According to DFT-HSE06, a Si atom occupying an Al lattice site in wurtzite AlN (charge 0, spin 1/2, about Cs symmetry, nucleus: Al with 4 N at 1.88 to 1.91 Å, 5.22 Å from the atom with the most spin, mean of 2 alike) (remark: this charge is never the stable one) has an e²qQ/h of ²⁷Al of 2.37 MHz, an electric field gradient asymmetry parameter of 0.41, a Voronoi spin population of the atom of 0.009 electrons, an atomic s spin population ρs (PAW sphere) of 0.004 electrons and an integrated p spin density inside the atomic PAW sphere of 0.002 electrons. According to DFT-HSE06, interstitial H in alpha-Al2O3 in R-3c (charge 0, spin 1/2, about S6 symmetry, nucleus: Al with 6 O at 1.85 to 1.97 Å, 3.66 Å from the atom with the most spin, mean of 6 alike) (remark: this charge is never the stable one) has an e²qQ/h of ²⁷Al of 2.18 MHz, an electric field gradient asymmetry parameter of 0.50, a Voronoi spin population of the atom of 0.002 electrons, an atomic s spin population ρs (PAW sphere) of 0.001 electrons and an integrated p spin density inside the atomic PAW sphere of 0.001 electrons.